First-principles data

When an m-HfO2 (-101) slab in vacuum (P21/c, 8 cation layers) (with 4 H2O taken up on each face per 35 Å² cell) is calculated with PBEsol on r2SCAN+rVV10 geometries (remark: the same calculation in r2SCAN+rVV10 missed its lab check), the surface energy σ (mean of both faces, relative to the crystal and free H2O at 0 K) is -0.7 J/m2 and the adsorption energy per H2O relative to the bare film (negative if favorable) is -1.174 eV. When a free-standing (101) film of 8 cation layers cut from polar orthorhombic (Pca21) ZrO2 (polar axis c, with 1 × (F⁻ added on the positive face and H⁺ added on the negative face) per 37 Å² cell) is calculated with PBEsol on r2SCAN+rVV10 geometries (remark: not checked against measurements), the surface energy σ (mean of both faces, relative to the crystal and free HF at 0 K) is 1.0 J/m2, the energy above the monoclinic bulk (space group P21/c), with HF referenced to the free molecule at 0 K is 354.9 meV per cation, the E_rel of the parent crystal (reference: bulk monoclinic P21/c) is 52.3 meV per cation and the formation energy per pair of surface charges from the clean film and HF (negative when energetically favoured) is -3.415 eV. We ran LDA on r2SCAN+rVV10 geometries on an m-Hf0.5Zr0.5O2 (-111) slab in vacuum (P21/c, 5 cation layers) (Hf and Zr in alternate planes, with 6 H2O taken up on each face per 44 Å² cell) (remark: the same calculation in r2SCAN+rVV10 missed its lab check) and found that its surface energy σ (mean of both faces, relative to the crystal and free H2O at 0 K) is -1.6 J/m2 and its adsorption energy per H2O relative to the bare film (negative if favorable) is -1.340 eV.